DFT results

CrBa<sub>3</sub>O<sub>6</sub> (Cmc2<sub>1</sub>, orthorhombic), (0 1 0) surface, no spin | r2SCAN meta-GGA | surface energy γ: 0.32 J/m^2
RhMgGe<sub>2</sub> (Cmcm, orthorhombic), (1 1 2) surface | r2SCAN meta-GGA | surface energy γ: 0.97 J/m^2
ZnMg<sub>2</sub>SeS<sub>2</sub> (Cmc2<sub>1</sub>, orthorhombic), (1 0 0) surface | r2SCAN meta-GGA | surface energy γ: 0.49 J/m^2
Pt<sub>2</sub>MnTi (P4/mmm, tetragonal), (2 1 2) surface | r2SCAN meta-GGA | surface energy γ: 1.96 J/m^2
Ba<sub>2</sub>SiSe<sub>4</sub> (P2<sub>1</sub>/m, monoclinic), (1 0 -1) surface | r2SCAN+rVV10 | surface energy γ: 0.36 J/m^2
Ho2Th (R-3m), (01-15) surface | r2SCAN meta-GGA | surface energy γ: 1.16 J/m^2
HgAg<sub>2</sub>TeBr<sub>2</sub> (Cmc2<sub>1</sub>, orthorhombic), (1 1 0) surface | r2SCAN+rVV10 | surface energy γ: 0.26 J/m^2
chalcopyrite GaCuTe<sub>2</sub> (I-42d, tetragonal), (1 1 0) surface | r2SCAN+rVV10 | surface energy γ: 0.50 J/m^2
chalcopyrite MgGeP<sub>2</sub>, (1 0 2) surface | r2SCAN meta-GGA | surface energy γ: 0.84 J/m^2
Cu2CdSiTeS3 (Cm), (010) surface | r2SCAN meta-GGA | surface energy γ: 0.48 J/m^2
TeBrCl (P2<sub>1</sub>/c, monoclinic), (1 0 -1) surface | r2SCAN+rVV10 | surface energy γ: 0.18 J/m^2
CoPr4Sn8(101) (No. 25) | r2SCAN meta-GGA | surface energy γ: 0.89 J/m^2
HgRb<sub>4</sub>S<sub>3</sub> (Cc, monoclinic), (1 1 1) surface | r2SCAN meta-GGA (remark: perhaps lowered by a distortion) | surface energy γ: 0.23 J/m^2
NbP (I41md), (001) surface | r2SCAN meta-GGA | surface energy γ: 2.40 J/m^2
TlNiDy<sub>4</sub> (F-43m, cubic), (3 1 1) surface, no spin | r2SCAN meta-GGA | surface energy γ: 1.18 J/m^2
Zn<sub>3</sub>Co (P6<sub>3</sub>/mmc, hexagonal), (21-30) surface | r2SCAN meta-GGA | surface energy γ: 1.23 J/m^2
Sn<sub>2</sub>Zn<sub>2</sub>As<sub>3</sub>P (C2, monoclinic), (3 1 -1) surface | r2SCAN+rVV10 (remark: may be polar) | surface energy γ: 0.93 J/m^2
Mg<sub>4</sub>TeSe<sub>2</sub>S (I-42m, tetragonal), (1 1 0) surface | r2SCAN meta-GGA | surface energy γ: 0.52 J/m^2
tetragonal Mn2RhSn (I-4m2), (011) surface | r2SCAN meta-GGA | surface energy γ: 1.39 J/m^2
antifluorite Li<sub>2</sub>Te, (1 1 0) surface | r2SCAN meta-GGA | surface energy γ: 0.35 J/m^2
Al<sub>4</sub>CuMn<sub>3</sub> (Pmmm, orthorhombic), (0 1 0) surface | r2SCAN meta-GGA | surface energy γ: 1.68 J/m^2
WRb<sub>2</sub>S<sub>4</sub> (Pnma, orthorhombic), (0 1 0) surface | r2SCAN+rVV10 | surface energy γ: 0.26 J/m^2
F (Cmce), (101) surface | r2SCAN+rVV10 | surface energy γ: 0.11 J/m^2
Ag6Al5 (Cm), (40-3) surface | r2SCAN meta-GGA | surface energy γ: 0.91 J/m^2